First-principles data

Q: What does r²SCAN + SOC give for electrons in Hg4CdS5 in P3m1 (remark: The undoped crystal's own electrons and holes change the coefficient by 10 μV/K or more up to 10¹⁸ per cm³ at 600 K and up to 10¹⁹ at 900 K, and the second set's often at heavier doping and lower temperature too. Those values hang on the gap, and on giving electrons and holes the same relaxation time. r2SCAN usually makes a gap too narrow. HSE06 gives these bands a gap of 0.64 eV)?
A: The Seebeck coefficient at 900 K and a carrier concentration of 1e+18 cm⁻³ is -92 uV/K and the Seebeck coefficient at 900 K and a carrier concentration of 1e+19 cm⁻³ is -94 uV/K.

Task: estimate the r²SCAN+U result for gamma-MnO(OH) in P21/c (at 300 K).
Answer: median free path of the heat carriers 44 nm, median group speed of heat-conducting phonon modes 3.9 km/s and median τ of heat-carrying phonons 12 ps

Task: estimate the r²SCAN+U result for Ca2AlCrO5 in Ima2 (at 600 K).
Answer: phonon frequency at which cumulative κ_lat reaches 50% of the total 88 1/cm and phonon frequency at which cumulative κ_lat reaches 90% of the total 462 1/cm

Task: estimate the r²SCAN + SOC result for holes in BaYCuS₃ in No. 63.
Answer: maximum PF/τ at 300 K with a Seebeck coefficient of at least 100 μV/K in magnitude 8.2 ×10¹⁰ W/(m K² s)

Q: What does r²SCAN + SOC give for holes in Tl₂PbZrS₄ in No. 15 (remark: The undoped crystal's own electrons and holes change the coefficient by 10 μV/K or more up to 10¹⁸ per cm³ at 900 K, and the second set's often at heavier doping and lower temperature too. Those values hang on the gap, and on giving electrons and holes the same relaxation time. r2SCAN usually makes a gap too narrow. HSE06 gives these bands a gap of 1.19 eV)?
A: The Seebeck coefficient at 600 K and a carrier concentration of 1e+18 cm⁻³ is 474 uV/K, the Seebeck coefficient at 600 K and a carrier concentration of 1e+19 cm⁻³ is 280 uV/K, the Seebeck coefficient at 600 K and a carrier concentration of 1e+20 cm⁻³ is 120 uV/K and the Seebeck coefficient at 600 K and a carrier concentration of 1e+21 cm⁻³ is 57 uV/K.

Q: What does DFT (r2SCAN) give for LuBiO3 in R3c?
A: The largest squared electromechanical coupling factor for thickness-shear vibration is 45.7 %, the highest transverse thin-film piezoelectric coefficient e31,f is 4.72 C/m2 and the maximum energy harvesting figure of merit is 45.3 GPa.

Q: What does r²SCAN and r²SCAN+rVV10 give for indium sulphide in No. 36?
A: The high-frequency dielectric constant is 6.24, the ionic permittivity is 5.11, the refraction index is 2.50, the birefringence is 0.297, the reflectivity below the band gap is 0.183 and the electronic part of the polarisability (αel) is 18.1 Å³ per formula unit.
In experiments on In2S3 (β, I41/amd), the electronic permittivity is 6.5 (300 K, n-type). In experiments on In2S3 (γ, P-3m1), the refractive index is 3.06 (300 K, As-doped).

Task: estimate the DFT (r2SCAN) result for cupromolybdite (Cu₃Mo₂O₉).
Answer: highest phonon frequency ω_max 998 1/cm, highest long-wavelength LO phonon frequency ωLO 998 1/cm, centroid of the phonon DOS 362 1/cm, θD (from mean phonon frequency) 694 K, widest gap in the phonon density of states 90 1/cm and ZPVE 67.3 meV/atom

Q: What does r²SCAN + SOC give for holes in MgZn2WN4 in I-42m?
A: The peak relaxation-time-normalized power factor at 300 K is 20 ×10¹⁰ W/(m K² s), the peak relaxation-time-normalized power factor at 600 K is 52 ×10¹⁰ W/(m K² s) and the peak relaxation-time-normalized power factor at 900 K is 74 ×10¹⁰ W/(m K² s).

Q: What does r²SCAN+U give for CdV3O7 in Pnma?
A: The cell volume per atom is 12.8 A^3/atom.

Task: estimate the r²SCAN+rVV10 result for SnGe₃S₄ in No. 6 (at 600 K).
Answer: third-order anharmonic force in classically sampled thermal configurations as a percent of the harmonic force 26, percentage share of four-phonon interactions in the scattering of heat-conducting phonons 14 and Wigner coherence term as a percentage of total κL 10

Q: What does DFT (r2SCAN) give for CaIrO3-type sodium zinc fluoride?
A: The average Na vibrational frequency ωav is 185 1/cm, the average Zn vibrational frequency ωav is 192 1/cm and the average F vibrational frequency ωav is 276 1/cm.

Task: estimate the r²SCAN+rVV10 result for HgAl2Te4 in I-4 (at 300 K).
Answer: median free path of the heat carriers 82 nm, median group speed of heat-conducting phonon modes 1.6 km/s and median τ of heat-carrying phonons 44 ps

Task: estimate the r²SCAN+rVV10 result for MnGa₂TeSe₃ in No. 1.
Answer: shortest Ga–Se bond length 2.42 angstrom, shortest Mn–Se bond length 2.53 angstrom and shortest Ga–Te bond length 2.60 angstrom

Q: What does r²SCAN+rVV10 give for Li₂HgBr₄ in No. 82?
A: The vibrational Helmholtz free energy at 50 K is 26 meV/atom, the vibrational Helmholtz free energy at 100 K is 18 meV/atom, the vibrational Helmholtz free energy at 200 K is -11 meV/atom, the vibrational Helmholtz free energy at 298 K is -51 meV/atom, the vibrational Helmholtz free energy at 600 K is -214 meV/atom and the vibrational Helmholtz free energy at 1000 K is -491 meV/atom.

Q: What does DFT (r2SCAN) give for Mn₃Ni₂ in No. 123 (at 300 K)?
A: The phonon frequency at which cumulative κ_lat reaches 50% of the total is 129 1/cm and the phonon frequency at which cumulative κ_lat reaches 90% of the total is 196 1/cm.

Q: What does r²SCAN+rVV10 give for Ca4AsNTe in Cmcm (at 300 K)?
A: The third-order anharmonic force in classically sampled thermal configurations as a percent of the harmonic force is 16, the percentage share of four-phonon interactions in the scattering of heat-conducting phonons is 18 and the Wigner coherence term as a percentage of total κL is 13.

Task: estimate the DFT (r2SCAN) result for Mg₂RuZn₆ in No. 12 (remark: has imaginary modes).
Answer: largest imaginary phonon frequency -18 1/cm and highest phonon frequency ω_max 283 1/cm

Task: estimate the r²SCAN + SOC result for holes in AgAuP₃ in No. 12 (remark: The undoped crystal's own electrons and holes change the coefficient by 10 μV/K or more up to 10¹⁸ per cm³ at 300 K, up to 10¹⁹ at 600 K and up to 10²⁰ at 900 K, and the second set's often at heavier doping and lower temperature too. Those values, of which some even have their sign reversed, hang on the gap, and on giving electrons and holes the same relaxation time. r2SCAN usually makes a gap too narrow. HSE06 gives these bands a gap of 0.56 eV).
Answer: Seebeck coefficient at 300 K and a carrier concentration of 1e+18 cm⁻³ 328 uV/K, Seebeck coefficient at 300 K and a carrier concentration of 1e+19 cm⁻³ 202 uV/K, Seebeck coefficient at 300 K and a carrier concentration of 1e+20 cm⁻³ 67 uV/K and Seebeck coefficient at 300 K and a carrier concentration of 1e+21 cm⁻³ 27 uV/K

Task: estimate the r²SCAN+U result for kieserite-type FeSO₄·H₂O.
Answer: highest phonon frequency ω_max 3512 1/cm, highest long-wavelength LO phonon frequency ωLO 3511 1/cm, centroid of the phonon DOS 751 1/cm, θD (from mean phonon frequency) 1441 K, widest gap in the phonon density of states 1802 1/cm and ZPVE 139.7 meV/atom

Q: What does DFT (r2SCAN) give for ErAgW₂O₈ in No. 12?
A: The vibrational Helmholtz free energy at 50 K is 67 meV/atom, the vibrational Helmholtz free energy at 100 K is 64 meV/atom, the vibrational Helmholtz free energy at 200 K is 52 meV/atom, the vibrational Helmholtz free energy at 298 K is 32 meV/atom, the vibrational Helmholtz free energy at 600 K is -63 meV/atom and the vibrational Helmholtz free energy at 1000 K is -245 meV/atom.

Q: What does r²SCAN+rVV10 give for Sn₃GeS₄ in No. 6 (at 300 K)?
A: The lattice contribution to the thermal conductivity parallel to a is 1.6 W/m·K, the κL,b is 4.1 W/m·K and the lattice thermal conductivity along the c axis is 1.1 W/m·K.

Task: estimate the r²SCAN+rVV10 and r²SCAN result for KSnSb in P63mc (remark: signs depend on the cell's orientation).
Answer: piezoelectric stress coefficient e15 -0.06 C/m2, piezoelectric stress coefficient e31 -0.17 C/m2 and piezoelectric stress coefficient e33 0.06 C/m2

Q: What does DFT (r2SCAN) give for HfPdGa in No. 190 (remark: without LO-TO splitting)?
A: The highest optical phonon frequency at Γ is 235 1/cm.